DFT results

[r2SCAN] Ag₂ZnCoTeO₆ (C2, no. 5): volume per atom = 13.9 Å3/atom
[r2SCAN] Sr2SnBiO6 (Fm-3m): volume per atom = 14.9 Å3/atom
[PET-MAD-S 1.6 (machine-learned potential)] Rb2BaCd2S4 (C2/m): volume per atom = 31.1 Å3/atom
[r2SCAN] Zr8MoWGe6 (I-42m): volume per atom = 18.5 Å3/atom
[HSE06] Zr4Os (P-1): volume per atom = 20.8 Å3/atom
[HSE06] strontium nickel silicide SrNiSi₂ (P2₁/m, no. 11): volume per atom = 18.1 Å3/atom
[PBEsol] hafnium zirconium aluminum arsenide Hf₅ZrAlAs₂ (Amm2, no. 38): volume per atom = 19.2 Å3/atom
[PET-OMAD-S (machine-learned potential)] In₄GaAsSb₄ (R3m, no. 160): volume per atom = 32.1 Å3/atom
[PBEsol] Mo₄CoGaSe₇S (R3m, no. 160): volume per atom = 19.4 Å3/atom
[r2SCAN] magnesium cadmium zinc selenide MgCdZn₂Se₄ (Cm, no. 8): volume per atom = 25.0 Å3/atom
[HSE06+D3] Te4Bi3AsCl4 (Cm): volume per atom = 32.4 Å3/atom
[rev-vdW-DF2] Cs₂TeCl₄Br₂ (I4/mmm, no. 139): volume per atom = 33.6 Å3/atom